Simulation summary

- YAl6 (P4/nbm, No. 125), La dopant on an Y site (La_Y), sublattice concentration 1/4: HISS density of states within about 0.4 eV of the Fermi level 0.197 states/eV per atom
- SrAuBi (F-43m, No. 216), neutral vacancy on the Au sublattice (V_Au), 24-site supercell: AM05 density of states within about 0.4 eV of the Fermi level 0.219 states/eV per atom